Calculated properties

otherwise H-covered Si(001)-2×1 with rebonded SB steps, reaction SiHCl3(g) → SiHCl2* + Cl* (dissociative adsorption) at two neighbouring rebonded atoms at a step's foot (bare Si and bare Si), 4.73 nm² cell; rev-vdW-DF2//r2SCAN+rVV10 (remark: not checked against measurements); adsorption energy before reaction (negative if bound): -0.41 eV; product energy referenced to the separated reactants: -2.52 eV